Computed values

Task: estimate the r2SCAN+rVV10 result for a freestanding (100)-oriented HfO2 thin film 6 cation layers thick, cut from the ferroelectric orthorhombic Pca2_1 phase (polar axis c, 1×2 cell, bare, doped with 2 La for Hf and 1 O vacancy per 51 Å² cell, dopants in the outermost cation layer) (remark: not checked against measurements; the doped film is only metastable).
Answer: solution energy (taking up hexagonal La2O3 and giving off monoclinic HfO2) -0.558 eV per La and change on doping in the vacuum-level step (face near the dopants minus far face) -2.11 eV

Task: estimate the LDA on r2SCAN+rVV10 geometries result for an isolated slab with 6 metal-atom layers built from bulk P21/c Hf0.5Zr0.5O2 in the (-111) orientation (Hf and Zr in alternate planes, bare, doped with 2 La for Hf and 1 O vacancy per 44 Å² cell, dopants in the outermost cation layer) (remark: not checked against measurements).
Answer: solution energy (taking up hexagonal La2O3 and giving off monoclinic HfO2) -0.637 eV per La and change on doping in the vacuum-level step (face near the dopants minus far face) -1.54 eV

Q: What does r2SCAN+rVV10 give for a t-ZrO2 (101) slab in vacuum (P42/nmc, 6 cation layers) (indexed on a 3.6 × 3.6 × 5.2 Å cell, bare, doped with 2 La for Zr and 1 O vacancy per 45 Å² cell, dopants in the outermost cation layer) (remark: not checked against measurements)?
A: The solution energy (taking up hexagonal La2O3 and giving off monoclinic ZrO2) is -0.921 eV per La and the change on doping in the vacuum-level step (face near the dopants minus far face) is -0.43 eV.